Simulation summary

Crystal	Space group	Case	Method	Remark	Result
RbScCl2F2	P4/mmm	no spin	r2SCAN meta-GGA	-	volume 23.2 Å³/atom
PtAcP	P213, cubic	(110) face	r2SCAN meta-GGA	-	work function 2.10 eV
Ga6ZnBeAs8	F-43m, cubic	-	r2SCAN meta-GGA	-	net magnetic moment 0.00 μB/atom
Mo5SiSb2	I4/mcm, tetragonal	compare: mixture	RPBE against the same mixture	-	energy in RPBE above the mixture of its competing phases 260 meV per atom
H–Si4–CH₃ slab at −2.5% strain and an electron doping level of 1.2×10¹³ cm⁻²	-	-	Quantum ESPRESSO (PBE, charged gate)	-	Stark shift of the gap -45 meV; gate voltage 1.89 V; capacitance-equivalent thickness 1.71 nm
B-doped diamond (C) with a dopant concentration of 10^17.5 cm⁻³, annealed at 600 °C after growth at 800 °C and a hydrogen pressure of 10^−1 bar	-	-	HSE06 (33% exact exchange in cubic BN) defect energies in mass action	hydrogen from H2 or its compound with the anion, whichever gives it the lower chemical potential; in holes, at the solubility limit	log10 of the doping limit per cm³ 15.54
PbSi2O6	P-31m	-	r²SCAN+rVV10	-	formation energy -2.35 eV/atom
Th2LiTe3	R3m, rhombohedral	-	r²SCAN+rVV10	-	formation energy -1.25 eV/atom
Ga2Nb	Cmcm, orthorhombic	-	r2SCAN meta-GGA	-	formation energy -0.35 eV/atom
HfO2: polar orthorhombic HfO2 with 2 Si added, and 2 Hf and 1 O removed, in charge state +2, structure 3b6a3e	-	-	our DFT code (PBEsol)	-	energy from the start -0.76 eV
30 nm of germanium doped to 4×10²⁰ cm⁻³ with gallium over a background phosphorus concentration of 1×10¹⁷ cm⁻³ following a 0.3 s anneal at 700 °C	-	-	VASP (LDA)	-	active dopant at the surface 32.6 10¹⁹ cm⁻³
potassium metasilicate	Cmcm, orthorhombic	-	HSE06 hybrid DFT	-	theoretical band gap 5.57 eV
Zn2OsH6	R-3, rhombohedral	-	r2SCAN meta-GGA	-	formation energy -0.03 eV/atom
CuI containing 10^16 Li atoms/cm³, grown at 150 °C and anion richness 0.8 (0 = anion-poor, 1 = anion-rich)	-	-	HSE (33% exact exchange) with PBEsol spin-orbit shift	-	acceptor level 0.150 eV
GaN: the GaN(10−10) surface with 2 Cl and 1 H added, structure f6f2f6	-	-	our DFT code (PBEsol)	-	energy from the start -0.27 eV
Sc2Ni2O7	Fd-3m, cubic	-	r2SCAN meta-GGA	-	density 5.03 g/cm³; energy above competing phases -31 meV/atom; cohesive energy 5.66 eV/atom